First-principles data

Crystal, Symmetry, Method, CIELAB lightness, a* coordinate in CIELAB color space, b* coordinate in CIELAB colour space, Chroma (C*ab)
ordered In0.6Ga0.4, P4/mbm, DFT-r2SCAN, 95, 0.00, 0.00, 0.00
Sc6RuRh5, Cmmm, DFT-r2SCAN, 73, 8, 16, 17
MgIr2Si, P4/mmm, DFT-r2SCAN, 74, 0.00, 5, 5
ZrNbNi6, P-6m2, DFT-r2SCAN, 84, -2, 2, 3
Sr2Ca2Au3, R-3m, DFT-r2SCAN, 84, -4, 35, 35
Ta3V3Rh2, Pmm2, DFT-r2SCAN, 86, -3, 6, 6
Ba4PI3, Cmmm, r2SCAN+rVV10, 38, -14, -9, 17
Nb4GeC2N, P-6m2, DFT-r2SCAN, 77, 0.00, 2, 2
Ca6Pd5In, Immm, DFT-r2SCAN, 85, -1, 13, 13
Li4Pd2TlGe, P-4m2, DFT-r2SCAN, 90, -4, 28, 28
Ba2Au4AlGe3, P-4m2, DFT-r2SCAN, 76, 0.00, 1, 1
LaCuAl5, P4/mmm, DFT-r2SCAN, 84, -3, 0.00, 3
BaInBi4, F-43m, r2SCAN+rVV10, 84, -4, 4, 5
TiMo3N4, Pm-3m, DFT-r2SCAN, 90, -1, 5, 5
Y2MgCBi, P4/mmm, DFT-r2SCAN, 69, -2, -1, 2
NbV8Mo3, P3m1, DFT-r2SCAN, 83, -1, 1, 2
ScZrCSe, P-3m1, DFT-r2SCAN, 67, 1, 1, 1
Ca3ZrRh4, P4/mmm, DFT-r2SCAN, 77, 1, 13, 13
YTiSi3, P63/mmc, DFT-r2SCAN, 75, 0.00, 0.00, 1
Ta2Ni3Zn, P63/mmc, DFT-r2SCAN, 82, -1, 2, 2
Sr2Pd5Ga3, Ibam, DFT-r2SCAN, 82, 1, 11, 11
Mg8PdGa2, C2/m, DFT-r2SCAN, 89, 0.00, -1, 1
Y3Tl5, Cmcm, DFT-r2SCAN, 81, 1, 2, 2
AgS2, P2/c, DFT-r2SCAN, 54, 30, 8, 31